Computed values

Task: estimate the HSE06 hybrid DFT result for oxygen vacancy (V_O) close to the interface between amorphous HfO₂ and amorphous InGa₃Zn₂O₈ (0.1 Å into the amorphous HfO2 from interface 2, total charge +2, reaction: H in the O vacancy + H on a nearby anion → the vacancy + H2) (remark: one path at one site in one model; an end point may not be fully relaxed; the end is hardly a minimum; not checked against measurements).
Answer: reverse barrier 0.01 eV

Task: estimate the rev-vdW-DF2//r²SCAN+rVV10 result for the ligand transfer O* + MoF6 → O-MoF5* + F*, which hands F to a top Al atom (originally bonded to 3 O) on clean (0001)-oriented α-Al₂O₃ slab (1.37 nm² surface cell) (remark: not checked against measurements; other bonds change too).
Answer: reverse barrier 1.96 eV

Task: estimate the RPBE//r²SCAN+rVV10 result for the ligand transfer O* + Htfac → O-H* + tfac* (tfac = trifluoroacetylacetonate), which hands tfac to a top Zn atom (originally bonded to 3 O) on clean (10-10) facet of wurtzite-structure ZnO (1.34 nm² surface cell) (remark: not checked against measurements; a higher saddle may lie on the way; a lower path may exist; the saddle covers only a later part of the step; the saddle covers only part of the step; the saddle may be that of another motion).
Answer: reverse barrier 0.52 eV

Task: estimate the RPBE//r²SCAN+rVV10 result for the reaction O-H* + SiMe3(NC4H8) → O-SiMe3* + pyrrolidine (first ligand exchange) on α-cristobalite SiO2(101) with 4.9 single silanols per nm² (1.63 nm² cell) (remark: r2SCAN+rVV10 missed its lab check on barriers; a higher saddle may lie on the way; a lower path may exist; the by-product is still bonded).
Answer: reverse barrier (from the adsorbed products) -0.02 eV

Task: estimate the r2SCAN meta-GGA result for a Si dangling bond (backed by three Si, a centre of the Pb family) near the interface of Si(110)/SiO₂ system (0.7 Å into the Si from interface 2, total charge 0, reaction: Si• + H2O → Si-OH + H) (remark: one path at one site in one model; the bonds that change differ from those named; the released atom ends up bonded, not free; the products have a lower arrangement; not checked against measurements).
Answer: reverse barrier 0.59 eV

Q: What does r2SCAN meta-GGA give for a Si dangling bond (backed by two N and one O) near the interface of Si2N2O on Si(001) (3.5 Å into the amorphous Si2N2O from interface 1, total charge +1, reaction: among the atoms of Si-H + H on an anion, a step that breaks O-H and forms H-H) (remark: one path at one site in one model; a more direct path may be much lower; the H2 is bound to the site; the end was held apart, and is no minimum; a doubtful saddle; no saddle lies above both ends; not checked against measurements)?
A: The reverse barrier is 0.00 eV.

Task: estimate the rev-vdW-DF2//r²SCAN+rVV10 result for the etch step (*Si)SiF3 + F2(g) → *SiF + SiF4(g) (F2 breaking the last Si-Si back bond; once the site has reacted with 2 F2) on Si(111) with every top Si atom bearing a single F (1.15 nm² surface cell) (remark: r2SCAN+rVV10 missed its lab check on barriers; a higher saddle may lie on the way; a lower path may exist; an adsorbed atom starts beneath the surface; other bonds change too; the etchant has already bound at the start; the saddle covers only part of the step; the saddle may be that of another motion).
Answer: reverse barrier (from the adsorbed products) 7.16 eV

Q: What does HSE06 hybrid DFT give for an In dangling bond (backed by two As and one O) near the interface of Al2O3 on In-terminated InAs(001) (0.7 Å into the InAs from interface 2, the lower cation-terminated (001) face of InAs against Al2O3, total charge 0, reaction: In• + H2 → In-H + H) (remark: one path at one site in one model; the released atom ends up bonded, not free; not checked against measurements)?
A: The reverse barrier is 0.10 eV.

Task: estimate the HSE06-D3(BJ)//r²SCAN+rVV10 result for the reaction N-H* + N-Si(SiCl3)Cl2* → (N)2Si(SiCl3)Cl* + HCl (later ligand exchange; following N-H* + Si2Cl6 → N-Si(SiCl3)Cl2* + HCl; the grafted Si is bonded to one NH of the surface; SiCl3 = trichlorosilyl) on β-Si₃N₄(0001) surface with 6.0 NH₂/nm² and 6.0 NH/nm² (1.50 nm² surface cell) (remark: r2SCAN+rVV10 missed its lab check on barriers; may be largely strain; other bonds change too; the saddle may be that of another motion).
Answer: reverse barrier (from the adsorbed products) 0.88 eV and overall barrier (largest rise from any state to a later one, desorption included) 1.88 eV

Q: What does r²SCAN+rVV10 give for an N dangling bond (backed by two Si) near the interface of Si3N4 on the polar faces of GaN (1.8 Å into the amorphous Si3N4 from interface 2, the N face, (000-1), of GaN against Si3N4, total charge 0, reaction: among the atoms of N• + H2, a step that breaks N-H and N-H and forms N-H) (remark: one path at one site in one model; a more direct path may be much lower; more than one step, with one saddle converged; the products have a lower arrangement; not checked against measurements)?
A: The reverse barrier is 0.12 eV.

Q: What does HSE06-D3(BJ)//r²SCAN+rVV10 give for the reaction O-H* + ZrCp(NMe2)3 → O-Zr(C5H5)(NMe2)2* + HNMe2 (first ligand exchange) on amorphous HfO₂ with 6.7×10¹⁴ OH/cm² (1.19 nm² surface cell) (remark: r2SCAN+rVV10 missed its lab check on barriers; a barrierless path may exist; one patch of a glass that a learned potential made; other bonds change too)?
A: The reverse barrier (from the adsorbed products) is 0.61 eV and the overall barrier (largest rise from any state to a later one, desorption included) is 0.45 eV.

Task: estimate the HISS result for an N dangling bond (backed by two Si) near the interface of Si₃N₄ on Si(001) (1.6 Å into the amorphous Si3N4 from interface 2, total charge +1, reaction: N-H → bare N + H in a nearby bond) (remark: one path at one site in one model; the atom ends bonded to another, not bare; a carrier stays in the bands, so the reacting atoms have another charge; not checked against measurements).
Answer: reverse barrier 1.39 eV and reaction energy (final less initial state) 2.19 eV

Task: estimate the HISS result for a Si dangling bond back-bonded to two O atoms and one Si atom near the SiO₂/Si₀.₇₅Ge₀.₂₅(110) interface (Si₀.₇₅Ge₀.₂₅ strained to Si) (1.4 Å into the amorphous SiO2 from interface 1, total charge 0, reaction: Si• + NH3 → Si-NH2 + H) (remark: one path at one site in one model; the released atom ends up bonded, not free; an end point may not be fully relaxed; more than one step, with one saddle converged; the path dips below its end; not checked against measurements).
Answer: reverse barrier 0.61 eV

Task: estimate the rev-vdW-DF2//r²SCAN+rVV10 result for the reaction O-H* + Sn(NMe2)4 → O-Sn(NMe2)3* + HNMe2 (first ligand exchange) on hydroxylated rutile SnO2(110), with 4.7 terminal OH and 4.7 bridging OH per nm² (1.29 nm² cell) (remark: r2SCAN+rVV10 missed its lab check on barriers; a barrierless path may exist; other bonds change too; sensitive to the slab's thickness).
Answer: reverse barrier (from the adsorbed products) 0.74 eV and overall barrier (largest rise from any state to a later one, desorption included) 0.70 eV

Q: What does rev-vdW-DF2//r²SCAN+rVV10 give for the reaction Ge2H6(g) → GeH3* + GeH3* (dissociative adsorption) at the two atoms of one dimer (bare Si and bare Si) on H-terminated Si(001)-(2×1) apart from the reaction site, with one subsurface Ga atom directly below the reaction site (2.36 nm² surface cell) (remark: r2SCAN+rVV10 missed its lab check on barriers; other bonds change too; the product isn't quite the equation's)?
A: The reverse barrier is 0.83 eV.

Q: What does HISS give for a Ge dangling bond back-bonded to three Ge atoms near the GeO₂/Ge(001) interface (0.9 Å into the Ge from interface 1, total charge 0, reaction: Ge-H + H2O → Ge-OH + H2) (remark: one path at one site in one model; the products have a lower arrangement; not checked against measurements)?
A: The reverse barrier is 0.86 eV and the reaction energy (final less initial state) is 1.07 eV.

Q: What does r²SCAN+rVV10 give for a Ga dangling bond back-bonded to three N atoms near the Al₂O₃/Al₀.₂₅Ga₀.₇₅N(0001) interface (0.9 Å into the Al0.25Ga0.75N from interface 1, the Ga face, (0001), of Al0.25Ga0.75N against Al2O3, total charge 0, reaction: Ga• + NH3 → Ga-NH2 + H) (remark: one path at one site in one model; the released atom ends up bonded, not free; not checked against measurements)?
A: The reverse barrier is 0.38 eV.

Task: estimate the HSE06-D3(BJ)//r²SCAN+rVV10 result for the reaction Ge2H6(g) → GeH3* + GeH3* (dissociative adsorption; GeH3 goes to the Ge atom and GeH3 to the Si atom) at two neighbouring rebonded atoms at a step's foot (bare Si and bare Ge) on stepped silicon (001)-(2×1) surface, rebonded SB edge structure, all other surface sites capped by H (4.73 nm² surface cell) (remark: r2SCAN+rVV10 missed its lab check on barriers; other bonds change too; the product isn't quite the equation's).
Answer: reverse barrier 1.19 eV

Task: estimate the HSE06 hybrid DFT result for a regular Hf-O bond near the interface of HfO2 on Si(001) (1.7 Å into the amorphous HfO2 from interface 1, the upper (001) face of Si against HfO2, total charge 0, reaction: among the atoms of Hf-O + H2, a step that breaks Si-O and H-H and forms Si-H, O-Hf and O-H) (remark: one path at one site in one model; a more direct path may be much lower; an end point may not be fully relaxed; more than one step, with one saddle converged; not checked against measurements).
Answer: reverse barrier 1.03 eV

Task: estimate the RPBE result for a regular Si-O bond near the interface of amorphous HfO2 on amorphous SiO2 (1.3 Å into the amorphous SiO2 from interface 1, total charge 0, reaction: Si-O + HF → Si-F + H-O) (remark: one path at one site in one model; an end point may not be fully relaxed; more than one step, with one saddle converged; not checked against measurements).
Answer: reverse barrier 0.06 eV

Q: What does LC-ωPBE give for a Si dangling bond backed by two C and one N near the nitrided SiO2/4H-SiC(11-20) interface (0.6 Å into the 4H-SiC from interface 2, total charge 0, reaction: Si• + H2O → Si-OH + H) (remark: one path at one site in one model; the bonds that change differ from those named; an end point may not be fully relaxed; not checked against measurements)?
A: The reverse barrier is 1.01 eV.

Task: estimate the HSE06-D3(BJ)//r²SCAN+rVV10 result for the reaction Ga(CH3)3(g) + H* → Ga(CH3)2* + CH4(g) (exchange with a surface group; the molecule's C atom bonds to the surface group's H atom, and the rest of the molecule stays on the surface) at a surface Ga atom on GaN(0001) with adsorbed H (θ_H = 0.75 ML, cell area 1.05 nm²) (remark: not checked against measurements; other bonds change too; the product isn't quite the equation's).
Answer: reverse barrier (from the adsorbed products) 0.92 eV

Q: What does r2SCAN meta-GGA give for a Si₂Ge-back-bonded Ge dangling bond near the interface of SiO₂ with strain-free Si₀.₅Ge₀.₅(001) (0.9 Å into the Si0.5Ge0.5 from interface 1, total charge +1, reaction: Ge-H + H on an anion → bare Ge + H2) (remark: one path at one site in one model; the same calculation in HSE06 missed its lab check)?
A: The reverse barrier is 0.52 eV.

Task: estimate the rev-vdW-DF2//r²SCAN+rVV10 result for the etch step *Al + *NH2 + HF(g) → *Al-F + NH3(g) (HF turning NH2 into NH3) on AlN(10-10) surface with one NH₂ on every surface Al atom and one H on every surface N atom (0.93 nm² surface cell) (remark: not checked against measurements; a higher saddle may lie on the way; the saddle covers only a later part of the step; the saddle covers only part of the step).
Answer: reverse barrier (from the adsorbed products) 1.25 eV